| Formula | Space group | Case | Method | Remark | Result | observed |
|---|---|---|---|---|---|---|
| Mn24GeSi7O32F16 | Cm, No. 8 | - | r2SCAN+U | - | calculated bandgap energy 2.9 eV | - |
| Pt39Ag26F | R3, No. 146 | non-spin-polarized | r2SCAN | - | average volume per atom 16 Å³/atom | - |
| CaZn2F6 | P-31m | (10-11) surface | r2SCAN | - | surface energy σ 0.6 J m-2 | - |
| MgHf2Al5 | Pbam, No. 55 | - | r2SCAN | - | mean energy for a set of vacant lattice sites 0.96 eV | - |
| Cu2TiS4 | Imma | (011) surface | r2SCAN | - | work function φ 5.8 eV | - |
| Sc3AlO6 | R3, No. 146 | - | r2SCAN | - | ΔHf -3.7 eV per atom | - |
| Pa15VN16 | Im-3m, No. 229 | non-spin-polarized | r2SCAN | - | density 13.17 g/cm3; cohesive energy 7.18 eV per atom; density of states at the Fermi energy 0.434 per eV per atom | - |
| Ta2GaC MAX phase | - | - | PBEsol | - | average volume per atom 14 Å³/atom | - |
| InVO4 | Cmcm, No. 63 | - | HSE06 | - | calculated minimum vertical gap between the valence and conduction bands 4.83 eV; density 4.67 g/cm3; signed distance to the hull of all other phases (positive above) -27 meV per atom | InVO4 (phase not stated): density = 4.61 g/cm³ (crystalline phase) |
| Zr4BN3 | I4/mmm | - | r2SCAN+rVV10 | - | ΔHf -1.7 eV per atom | - |
| La2InO2 | Cmcm, No. 63 | non-spin-polarized | r2SCAN | - | density 5.72 g/cm3; cohesive energy 5.81 eV per atom; density of states at the Fermi energy 0.843 per eV per atom | - |
| LaHfSbO6 | P312, No. 149 | - | DD-RSH-CAM with spin-orbit coupling | - | calculated bandgap energy 6.8 eV | - |
| HfTi3N2 | Amm2 | - | PBEsol | - | ΔHf -1.4 eV per atom | - |
| HfZr2N2 | P-3m1, No. 164 | - | r2SCAN | - | average volume per atom 14 Å³/atom | - |
| MgNiIr | Imma, No. 74 | - | r2SCAN | - | bulk modulus B 176 GPa | - |
| Ta3Te4S2 | C2/m | - | r2SCAN+D4 | - | G-modulus 15 GPa; E 39 GPa | - |
| CsTeF5(211) slab | Pnma, No. 62 | - | r2SCAN+rVV10 | - | surface energy σ 0.2 J m-2 | - |
| NaGdTi2O6 | Pmn21, No. 31 | - | r2SCAN+U | - | G-modulus 91 GPa; E 232 GPa | - |
| Zn3SeS2 | Imm2, No. 44 | - | r2SCAN | - | bulk modulus B 74 GPa | - |
| Zr2Ti3Ge4 | Pnma, No. 62 | - | r2SCAN | - | bulk modulus B 141 GPa | - |
| CuAsTe(011) slab | Pnma, No. 62 | - | PBEsol | - | work function φ 4.9 eV | - |
| HgCd2Te3 | Cc, No. 9 | I interstitial (I_i) | the study of a defect (r2SCAN+rVV10, against HSE06's band edges) | - | E_f(defect) at EF = (EV + EC)/2 for the most favorable chemical potentials 2.50 eV; midgap interstitial formation energy E_form relative to the elemental phase 1.44 eV | - |
| ZrSi2-type HfGe2 | - | - | r2SCAN+rVV10 | - | ΔHf -0.5 eV per atom | - |
| CuAsSe | Pbcn, No. 60 | Cu monovacancy (VCu) | a hydrogen-like model (on r2SCAN's band mass) | a hydrogen-like estimate | acceptor transition level of the defect above the valence band maximum (HSE06) 0.02 eV; deepest defect level from the nearest band edge (HSE06) 0.02 eV | - |